crystal	space group	case	method	remark	result
ordered Ga₀.₈Al₀.₂P₀.₈As₀.₂	Imm2	-	PBEsol	-	atomic volume 21 A^3/atom
BaNiO₂	Cmcm	shear strain of +3.6% between the [001] and [010] directions	rigid-ion Morse (force field)	doubtful: it relaxed to a cell whose proportions differ from the given one's by over 8%; without LO-TO splitting	top zone-centre optical mode 621 cm-1
SiZn₃	P6₃/mmc	-	r2SCAN	-	formation energy 0.3 eV per atom
AlMnPb	I4mm	-	PBEsol	-	DOS near E_F (about ±0.2 eV) 0.665 states/eV per atom; ⟨v_F⟩ 4.446 10⁵ m/s; spin polarisation near the Fermi level -38.32 %; maximum local spin moment 3.123 μ_B